Compound & Symmetry & System & Functional & Result \\
\hline
YSc$_2$Cu$_3$O$_6$ & C2/m & - & MACE-MPA-0 (machine-learned potential) & bulk modulus K 124 GPa \\
LaRu2SiAs & I4mm & +0.5% biaxial strain in the (001) plane & r²SCAN & density of states within about 0.2 eV of the Fermi energy 0.417 states/eV per atom; E(ε) − E(0) 0.838 meV/atom; mean biaxial stress (tension positive) 1.531 GPa \\
B$_5$N$_4$P & I-4 & ε_[001] = +2.4%, uniaxial & PBEsol & E(ε) − E(0) 6.835 meV/atom; uniaxial tensile stress (negative in compression) 13.50 GPa \\
Hf2NbMo3 & R-3m & - & r²SCAN & atomic volume 18.4 A^3/atom \\